First-principles data

compound  symmetry  case  functional  remark  result
AgZn3InS5  P1  -  DFT-HSE06  -  theoretical direct band gap 2.41 eV; theoretical energy gap including spin-orbit interaction 2.40 eV
rhombohedral SiTe  R3m  (01-12) surface  DFT-r2SCAN  -  surface energy γ 0.24 J/m2
monoclinic La2YO3  C2/m  -  r2SCAN+rVV10  -  elastic shear modulus 78 GPa; Young's modulus 194 GPa
Cd3IrO6  R-3  (11-23) surface  DFT-r2SCAN  may be polar  surface energy γ 1.00 J/m2
ThSc2Mg  P4/mmm  -  DFT-r2SCAN  -  elastic shear modulus 33 GPa; Young's modulus 80 GPa
Ti4ZnIn3  P4/mmm  -  DFT-r2SCAN  -  volume per atom 18.2 Å³/atom
triclinic YAg8Ga7O16  P1  (111) surface  DFT-r2SCAN  may be polar  surface energy γ 0.92 J/m2
orthorhombic ErPdGa  Pnma  -  DFT-r2SCAN  -  volume per atom 19.0 Å³/atom